Computed values

[PET-MAD-S 1.6 (machine-learned potential)] RaBe2P2 in I4/mmm, (100) surface, 11.3 Å film: surface energy = 0.75 J/m2